adsorbed AlH2(CH3) on θ-CuAl2(101) with mixed Al/Cu termination; r2SCAN+rVV10//rev-vdW-DF2 (remark: the same calculation in rev-vdW-DF2 missed its lab check); E_ads (negative if bound): -1.84 eV; formation energy referenced to solid Al and gas-phase CH4 and H2: -0.09 eV
interstitial H near the interface of SiO2 on Si0.75Ge0.25(001) strained to Si, 0.9 Å into the amorphous SiO2 from interface 2, bonded to 1 O at charge +1, bonded to 1 Si at charge -1, Fermi level at the VBM of Si0.75Ge0.25, against H2 molecules; HSE (remark: one site in one model; not checked against measurements); formation energy of the +1 charge state: 0.76 eV
α-cristobalite SiO2(101) slab with 4.9 single Si–OH groups per square nanometer of surface, reaction O-InMe(dmp)* + H2O → O-In(OH)(dmp)* + CH4 (co-reactant's ligand exchange; following O-H* + InMe2(dmp) → O-InMe(dmp)* + CH4; the grafted In is bonded to one O of the surface; dmp = 3-dimethylaminopropyl), 1.63 nm² cell; r2SCAN+rVV10; ZPE correction to the activation energy relative to the adsorbed state: -0.14 eV; ΔZPE (separated reactants → transition state): -0.01 eV; ΔE_ZPE for reactant adsorption before reaction: 0.12 eV; zero-point energy correction to the reaction energy (separated reactants to separated products): 0.05 eV
MoSi2 [#139], suspended (110)-oriented film, 2.94 nm in thickness,, 13 atomic layers, with 5.6 F atoms/nm² adsorbed in an ordered layer on the top face, 300 K, current along [1-1-1], by projection on atomic spheres; r²SCAN; fraction of the ballistic conductance carried by surface states (more than 75% of their weight within 5 Å of the surface): 47 %